Calculated properties

When V2MoMn (space group Pmma) is calculated with PET-OMat-S (machine-learned potential), the bulk modulus B is 217 GPa.

When FePt5 (space group P-62m) is calculated with DFT-PBEsol, the polycrystalline transverse sound velocity is 2.000 km s⁻¹ and the elastic Debye temperature θD is 274.2 K.

We ran DFT-HSE06 on the (110) facet of HfZrAg2 (space group P4mm) (9.7 Å film) and found that its work function φ is 4.25 eV.

When GdCu (space group Pm-3m) is calculated with HSEsol, the magnetic moment is 3.64 μ_B/atom.

When a neutral Au vacancy in Ta4AuSiC2 (space group P-6m2) (32-atom cell) is calculated with DFT-HSE06, the density of electronic states g(E) within roughly 0.4 eV on either side of the Fermi level is 0.357 states/eV per atom.

We ran DFT-HSE06 on substitutional Sb on the P site in BaSiP2O8 (space group C2/m) (1 in 8) and found that its calculated largest energy gap near the Fermi level is 5.589 eV and its calculated ε(lowest unoccupied) − ε(highest occupied) is 5.589 eV.

We ran r2SCAN+D3(BJ) on Au substituting for Te (6-fold site) in Te4O9 (space group R-3) (1 in 8) and found that its net μ_spin per cell is 0.999 μ_B and its max. atomic spin moment ms is 0.085 μ_B.

We ran r2SCAN+rVV10 on a neutral Ni-on-In antisite defect in Ni8In2Bi (space group P4/mmm) (44-atom cell) and found that its density of electronic states g(E) within roughly 0.4 eV on either side of the Fermi level is 0.780 states/eV per atom, its spin polarization around the Fermi energy is -35.54 %, its net μ_spin per cell is 7.158 μ_B and its max. atomic spin moment ms is 0.904 μ_B.

We ran DFT-PBEsol on the (010) facet of Rb2LiVS4 (space group Fddd) (16.3 Å film) and found that its surface energy σ is 0.23 J/m2.

We ran PET-OMat-S (machine-learned potential) on the (110) facet of BaAu2Al3 (space group C2/m) (8.4 Å film) and found that its surface energy σ is 0.76 J/m2.

When a neutral Sc-site vacancy (next to 5 Ag, 3 Ir and 6 Sc) in Sc4IrAg3 (space group R-3m) (32-atom cell, from the pure elements) is calculated with DFT-r2SCAN (remark: doubtful), the formation energy is 2.30 eV.

When InBN2 (space group I-42d) is calculated with DFT-PBEsol, the polycrystalline shear modulus in the Voigt-Reuss-Hill approximation is 124.6 GPa, the Hill-averaged Young's modulus is 316.8 GPa, the elastic tensor component C11 is 421.7 GPa, the elastic tensor component C12 is 145.5 GPa and the elastic tensor component C13 is 186.3 GPa.

We ran DFT-PBEsol on Sr8ZnAg (space group Cmmm) and found that its bulk modulus B is 17 GPa.

When a neutral Se-site vacancy (next to 3 Cd and 1 Mg) in Mg2Cd4S3Se3 (space group P3m1) (48-atom cell, from the pure elements) is calculated with DFT-r2SCAN, the formation energy is 3.19 eV.

We ran DFT (LDA) on a neutral Mo-on-Nb antisite defect (site 2 of 2) in ZrNb2MoS8 (space group P3m1) (36-atom cell) and found that its density of electronic states g(E) within roughly 0.4 eV on either side of the Fermi level is 0.471 states/eV per atom and its max. atomic spin moment ms is 0.000 μ_B.

We ran DFT-r2SCAN on the (100) facet of MgLaRhGe2 (space group I-4m2) (10.4 Å film) and found that its density of electronic states g(E) within roughly 0.2 eV on either side of the Fermi level is 0.564 states/eV per atom.